Calculated properties

We ran r²SCAN on Hf2AlB in P63/mmc and found that its calculated density is 9.16 g/cm3, its formation energy ΔEcp relative to the most competing phases is 256 meV per atom, its atomization energy per atom is 6.03 eV atom⁻¹ and its Fermi-level density of states is 0.58 per eV per atom.